Within HSE06, Si on C's site near the interface of SiO2 on the polar faces of 4H-SiC (6.4 Å into the 4H-SiC from interface 1, the Si face, (0001), of 4H-SiC against SiO2, at a site bonded to 4 Si) (remark: one site in one model; one charge is only metastable; this method missed its lab check) is found to have a vertical level above valence band of 4H-SiC (charge +2 to +1) of 0.04 eV, a relaxation energy after the vertical transition (charge +2 to +1) of 0.30 eV and a mass-weighted displacement ΔQ between the charge states (+2/+1) of 0.9 amu^½ Å.